Simulation summary

1. beta-silicon nitride (space group P6_3/m, #176), C_Si-O_i complex, charge -2, C1 symmetry, local vibrational mode: the highest of 2 found about its light atoms, shared by the defect's O and C: r2SCAN (remark: further local modes may be missing) share of the mode's kinetic energy (on the defect's C) 0.61, share of the mode's kinetic energy (on the defect's O) 0.37, angle of the motion from the c axis (for the defect's C) 68 degrees
2. an O vacancy near the interface of amorphous Al2O3 on amorphous InGaZnO4, 3.1 Å into the amorphous Al2O3 from interface 2, at a site bonded to 3 Al: TASK (remark: one site in one model; one charge is only metastable; the same calculation in HSE06 missed its lab check) transition level above valence band of amorphous InGaZnO4 (+1/0) 3.06 eV
3. 3C-SiC crystal (F-43m) with 1.5×10²¹ arsenic atoms per cubic centimeter incorporated on 3.12% of its silicon sites, periodically doped with neutral impurities, r2SCAN cell parameters from before doping, excluding SOC: HSE06 on r2SCAN geometries (remark: this method missed its lab check) theoretical change in the band gap (undoped host with as many electrons in jellium) -0.052 eV, optical effective mass (undoped host with as many electrons in jellium) 0.358 m_e, unscreened plasma energy (undoped host with as many electrons in jellium) 2.41 eV
4. clean InN(0001)-2×2 with In adatoms, neutral C atom on N's site, 1.30 nm² cell: HSE06-D3(BJ)//r2SCAN+rVV10 (remark: r2SCAN+rVV10 missed its lab check; its electronic state is in doubt; the polar slab has an unscreened field) segregation energy from the sixth atomic layer to the fourth atomic layer (negative if favourable) -0.20 eV
5. second intermediate in the aqueous cleavage of the Ge-Ge bond of GeH2F-GeH3 (a cluster model of germanium) by OH⁻, 3 further explicit waters, etchant at 1 mol/L, associative path; at this point: with the bond broken and a new group on the center: B3LYP-D4/C-PCM Ge-Ge distance (bond to the leaving group) 4.309 Å, Ge-O distance (new bond) 1.784 Å, angle between the new bond and the bond to the leaving group 45 degrees
6. amorphous InGaZnO4, In atom (bonded to 6 O; 3.86 Å from the defect) at an O vacancy holding two H (charge 0; as two H on metals; the missing O was bonded to 2 Ga and 1 Zn; nearest metals Ga at 1.9 Å, Zn at 2.1 Å, Ga at 2.5 Å, Ga at 3.1 Å and Zn at 3.4 Å): r2SCAN (remark: such values missed their lab check, which had only other elements; a learned potential made the glass; the sign means little, as η is near 1) quadrupole coupling C_Q of ¹¹⁵In 205 MHz, field-gradient asymmetry η 0.97
7. aqueous-phase hydrolysis of the Si-Ge linkage by water in the SiH2(OH)-Ge(GeH3)3 cluster representing SiGe, +3 explicit H2O, pure H2O, direct, no adduct: ωB97M-V/SMD//B3LYP-D4 (remark: this method missed its lab check; ωB97M-V's barriers for Ge and SiGe are far above those from measured etch rates) Gibbs energy barrier at 25 °C (largest rise from the reactants or any minimum reached first) 66.0 kJ/mol, log10 of the Eyring rate per bond in s⁻¹ (25 °C, in pure water) 1.2
8. 3C-SiC crystal (F-43m) with 1.8×10²¹ antimony atoms per cubic centimeter incorporated on 3.7% of its silicon sites, periodically doped with neutral impurities, r2SCAN cell parameters from before doping, excluding SOC: r2SCAN (remark: not checked against measurements) number of free electrons per dopant 1
9. HF + Sn(OH)3(OSnF(OH)2) → SnF2(OH)2 + Sn(OH)4 (in water), 1 M in pure H2O, no dissociation, no explicit solvent waters: LC-ωPBE-D3(BJ)/SMD//B3LYP-D4 (remark: checked against only a few measurements; the continuum hydrates HF too weakly) Gibbs energy of reaction at 25 °C -27.4 kJ/mol
10. reaction AlCpI2* → AlCpI* + I* on Al-terminated γ-TiAl(110): rev-vdW-DF2 (remark: this method missed its lab check; the barrier may be too low, as DFT didn't follow the whole path) activation barrier from the adsorbed reactant 0.74 eV, energy of the transition state relative to the gas-phase reactant -1.19 eV
11. gas-phase reaction Mo(EtCp)(CO)2(NO) → Mo(CO)2(NO) + EtCp: a collision-limit estimate on CCSD(T)//PBE0-D3(BJ) (remark: not checked against measurements; a large T1 diagnostic; the program warned about an electronic state) log10 of an upper bound on the high-pressure rate constant in s⁻¹ (200 °C) -38.3, log10 of an upper bound on the high-pressure rate constant in s⁻¹ (300 °C) -27.9, log10 of an upper bound on the high-pressure rate constant in s⁻¹ (400 °C) -20.5
12. the gas-phase dissociation Mn(MeCp)(CO)2 → Mn(MeCp)(CO) + CO: PBE0-D3(BJ)//ωB97X-D3(BJ) (remark: not checked against measurements; a ground state's spin is unsure) bond dissociation energy at 0 K 1.13 eV
13. clean Cu(100), ordered monolayer of the phosphonic acid C4H11O3P (R-PO(OH)2 → RPO3H* + ½ H2, R = butyl), 5.26 × 10¹⁴ molecules/cm², 2 per cell: BEEF-vdW on rev-vdW-DF2 geometries (remark: not checked against measurements) work function of the uncoated surface 4.74 eV
14. monoclinic hafnium oxide, Ti_Hf-V_O complex, charge +1, spin 1/2, on the O site with 3 Hf at a mean 2.08 Å, about C1 symmetry, nucleus: O with 2 Hf at 2.00 to 2.10 Å and 1 Ti at 2.11 Å, 2.11 Å from the atom with the most spin: r2SCAN on HSE06 geometries (remark: in a test radical the isotropic part was over 25% off the all-electron value) isotropic ¹⁷O hyperfine coupling a 1.71 MHz, axial ¹⁷O hyperfine coupling b (A∥ = a + 2b) -2.61 MHz
15. the gas-phase dissociative electron attachment e⁻ + Ni(OH)(acac) → Ni(OH) + acac⁻, acac: acetylacetonato: r2SCAN-D4//ωB97X-D3(BJ) (remark: not checked against measurements) thermochemical threshold energy at 0 K 1.69 eV
16. Al2O3 glass, reaction Al-O + H2 → Al-H + H-O of one molecule with one Al-O bond, for one representative 1.83 Å Al–O bond, attacked Al coordinated by 5 O, leaving O by 3 Al, at 98° and 107° to the breaking bond: r2SCAN+rVV10 (remark: this method missed its lab check on reaction energies; a learned potential made the glass; other bonds change too; the search is unsure in glasses with a metal) free energy of reaction (each gas at 1 bar, 25 °C) 2.21 eV, free energy of reaction (each gas at 1 bar, 400 °C) 2.72 eV, free energy of reaction (each gas at 1 bar, 900 °C) 3.40 eV
17. H2O adsorbed on the bare (100) facet of Ni, adsorbed without dissociation, 1.04/nm²: rev-vdW-DF2 shortest bond from adsorbate O to surface Ni 2.23 Å
18. polar Pca2₁ HfO2 containing Sc on 12.5% of cation sites together with compensating O-site vacancies on 3.12% of O sites, fully relaxed, single Hf28Sc4O62 SQS: r2SCAN+rVV10 density 9.678 g/cm³, effective polar phonon frequency 306 cm-1
19. atomic H adsorbed on α-cristobalite SiO2(101) with 2.4 OSiMe3 and 2.4 OH per nm², coverage 0.61 per nm², reacted: CH4 (with CH3 from the surface, unbound): r2SCAN+rVV10 (remark: not checked against measurements; one of several forms of this termination; other products may be lower) reactive adsorption energy from the gas (negative if exothermic) -1.11 eV
20. Ca3Pd (space group Pnma, #62), relaxed using the r2SCAN functional, c the shortest axis and b the longest: r2SCAN mean Fermi velocity 4.12 ×10⁵ m/s
21. clean W(110), ordered monolayer of the alkyne C14H26 (R-C≡CH → RCC* + ½ H2, R = dodecyl), 4.04 × 10¹⁴ molecules/cm², 2 per cell: optB88-vdW on rev-vdW-DF2 geometries (remark: this kind of calculation missed its lab check; such changes were mostly too negative; noisy by about 0.05 eV) change in work function on coating -1.06 eV
22. amorphous In-Ga-Zn oxide (In:Ga:Zn = 1:1:2), O atom (bonded to 1 In, 2 Ga and 1 Zn; 3.19 Å from the defect) at an O vacancy (charge +2; the missing O was bonded to 2 In and 1 Ga; nearest metals In at 2.2 Å, Ga at 2.5 Å, In at 2.5 Å, Zn at 3.4 Å and In at 3.9 Å): HSE06 on r2SCAN geometries (remark: such values missed their lab check; a learned potential made the glass; includes a lasting rearrangement of the glass) quadrupole coupling C_Q of ¹⁷O 3.42 MHz
23. amorphous oxide with a metal composition of In:Ga:Zn = 5:1:3, O atom (bonded to 2 In and 2 Zn at 1.97 to 2.18 Å), quenched sample no. 2, free of defects: LAK on r2SCAN geometries (remark: such values missed their lab check; a learned potential made the glass) quadrupole coupling C_Q of ¹⁷O 2.28 MHz
24. reaction Si2H6* → 2 SiH3* on Si-terminated NiSi2(111) precovered with 3.3 acac per nm², 1.54 nm² cell, acac: acetylacetonate: RPBE//rev-vdW-DF2 (remark: the clean surface's cell may differ in width) energy of the transition state less that on the clean surface, both relative to the gas 1.18 eV
25. gas-phase dissociative electron attachment e⁻ + SbEtCl2 → SbEtCl + Cl⁻: B2GP-PLYP-D3(BJ)//ωB97X-D3(BJ) (remark: not checked against measurements) thermochemical threshold energy at 0 K -0.07 eV
26. oxygen vacancy near the a-HfO2/a-In3GaZn2O8 interface, at a depth of 2.0 Å in amorphous HfO2 from interface 1, with 2 Hf and 1 Zn nearest neighbors: HISS (remark: one site in one model; one charge is only metastable; the carrier is trapped on other atoms nearby; not converged with the cell's size; a lower structure may be missing; the same calculation in HSE06 missed its lab check) transition level above valence band of amorphous In3GaZn2O8 (+2/+1) 3.56 eV
27. amorphous MoO3 with an OH density of 4.1 nm⁻², as a model of native Mo oxide, reaction O-H* + HfCl4 → O-HfCl3* + HCl, cell footprint 1.46 nm², gas pressure set to 10 Pa: transition-state theory on HSE06-D3(BJ)//r2SCAN+rVV10 (remark: r2SCAN+rVV10 missed its lab check on sticking probabilities; one patch of a glass that a learned potential made) Arrhenius activation energy of the reaction from the adsorbed state (250 °C) 0.46 eV, log10 of the rate constant of the reaction from the adsorbed state in s⁻¹ (250 °C) 8.2, log10 of the reverse rate constant in s⁻¹ (250 °C) 11.4, log10 of the reaction probability per collision (250 °C) -0.4
28. clean Pt(111), reaction Mo(MeCp)(CO)2(NO) → C8H6MoNO3* + H* (by C-H scission; Mo(MeCp)(CO)2(NO) = dicarbonyl(methylcyclopentadienyl)(nitrosyl)molybdenum), surface cell area 1.07 nm²: r2SCAN+rVV10 (remark: this method missed its lab check on barriers; its electronic state is in doubt) activation barrier (from the adsorbed state) 0.75 eV, transition-state energy (relative to the separated reactants) -2.54 eV
29. dissociation of SiI2N(C(CH3)(NCH3))(CH3)* into SiIN(C(CH3)(NCH3))(CH3)* and I* on Si-terminated IrSi(011) (b < a < c setting): RPBE//rev-vdW-DF2 (remark: not checked against measurements) reaction energy (each species adsorbed separately) -1.04 eV
30. elementary step SiCl2CH2CHCH2* → CH2CHCH2* + SiCl2* on CoSi(100) with mixed Co/Si termination: RPBE//rev-vdW-DF2 activation barrier from the adsorbed reactant 0.91 eV
31. a single H adatom on Ti(0001): transition-state theory on PBEsol (remark: the same calculation in r2SCAN+rVV10 missed its lab check on barriers; the program warned about an electronic state) rate per path of hopping in the easiest direction (25 °C) 1.5e+09 s⁻¹, rate per path of hopping in the easiest direction (100 °C) 1e+10 s⁻¹, rate per path of hopping in the easiest direction (250 °C) 8.7e+10 s⁻¹, rate per path of hopping in the easiest direction (400 °C) 2.9e+11 s⁻¹
32. SiHCl3 adsorbed on Si-terminated Mo5Si3(110): r2SCAN+rVV10//rev-vdW-DF2 (remark: the same calculation in rev-vdW-DF2 missed its lab check on binding energies) harmonic free energy of adsorption at 10 Pa (200 °C) 0.76 eV, harmonic free energy of adsorption at 10 Pa (300 °C) 1.00 eV, harmonic free energy of adsorption at 10 Pa (400 °C) 1.23 eV